Simulation summary

crystal & space group & method & heat of formation [eV per atom] \\
\hline
tetragonal RuNiAl$_2$ & P4/mmm & RPBE & -0.7 \\